First-principles data

Calculations on Ti2W2Co2NiPt (space group Cmmm, orthorhombic) with HSE06 hybrid DFT (remark: doubtful: it includes the strain energy of another functional's geometry) yield a formation energy of 0.0 eV/atom.

Calculations on Sc5Co4Pd (space group P4/mmm) with GGA-PBEsol yield a formation energy of -0.5 eV/atom.